Al(Me-amd)(C2H5)2/Ni2Al3(10-11) (Al-terminated) (Me-amd: N,N'-dimethylacetamidinate) was studied in rev-vdW-DF2 (remark: this method missed its lab check), where its energy of adsorption (negative = exothermic) equals -2.30 eV and its ΔEf [Al(s), CH4(g), NH3(g), H2(g) reference] equals 3.84 eV.
Within r²SCAN, the V_Hf–P complex in HfN (space group No. 225) (P coordination: 1 N, incl. E_f(V_Hf) vs. elemental Hf, P source: PH3, H2 released) (remark: not checked against measurements) is found to have an energy of solution ΔE_sol (ZPE not included) of 5.10 eV and a solution energy E_sol including zero-point energy of 4.92 eV.
a Si vacancy near the interface of Al2O3 on Si(001) (1.8 Å into the Si from interface 2, the lower (001) face of Si against Al2O3, at a site bonded to 4 Si) was studied in HSE06 (remark: one site in one model; one charge is only metastable; the defect moves or rebonds away from this site; includes a wider rearrangement of the stack; this method missed its lab check; includes rebonding), where its mass-weighted atomic displacement on charge capture or emission, ΔQ (+1/0) equals 11.8 amu^½ Å.
Within r2SCAN+rVV10, a supported Pt_6 cluster on the θ-TaN(0001) surface with a complete NH layer in the next N positions (without surface reaction) (remark: this method missed its lab check; a lower flat form between the capping groups may have been missed; a larger cell may hold a lower, longer shape; rests on an intact structure that is metastable against reacting with the surface; the program warned about an electronic state; the slab's magnetism may be an artefact; an idealized termination) is found to have an E_upright/heaped − E_flat of -0.92 eV.
Within RPBE//r2SCAN+rVV10, the reaction Ga* + Cl* + NH3(g) → Ga(NH2)* + HCl(g) at a top Ga atom (originally bonded to 3 N and 2 Cl) on GaN(0001) with 0.75 ML Cl (relative to top-layer Ga) (in-plane supercell area: 1.05 nm2) (remark: not checked against measurements; the polar slab has an unscreened field) is found to have a reaction energy of the ligand's uptake of 0.08 eV.
Within HISS, an O vacancy near the interface of HfO2/SiO2 on the Si(001) substrate (0.4 Å on the a-SiO2 side of interface 3, the second one between SiO2 and HfO2, at a site bonded to 2 Hf + 1 Si) (remark: one site in one model; one charge is only metastable; not converged with the cell's size; the same calculation in HSE06 missed its lab check) is found to have an ε(+2/0) − E_VBM, Si of -0.05 eV.
Within PBEsol ΔSCF on r2SCAN+rVV10 geometries, a Si atom (in Cl5Si2; bonded to 3 Cl and Si) of the adsorbed product of the step Si-H* + Si2Cl6 → Si-Si(SiCl3)Cl2* + HCl (SiCl3 = trichlorosilyl) on Si0.5Ge0.5(100)-(2×1):H with one H per dimer atom (surface coverage 0.82 nm⁻²) (remark: not checked against measurements; one random arrangement of the alloy; the product may have lower forms) is found to have a Si 2p3/2 core-level shift with respect to Si bound to 3 Cl and another Si in gaseous Si2Cl6 of -1.81 eV.
a normal As–As bond plus one extra O atom near the interface of Al2O3 with As-terminated In0.5Ga0.5As(001) (top interface Al2O3/In0.5Ga0.5As(001) with As termination, no. 1, 1.2 Å on the In0.5Ga0.5As side) was studied in HSE06 (remark: one site in one model; not checked against measurements), where its E_bind of O (isolated-atom reference, positive = stable against loss of the atom), same charge +2 with and without the atom equals 5.03 eV, its E_bind of O (isolated-atom reference, positive = stable against loss of the atom), same charge +1 with and without the atom equals 5.13 eV and its energy gain upon attaching an isolated oxygen atom with the electron chemical potential at the VBM of In0.5Ga0.5As equals 4.95 eV.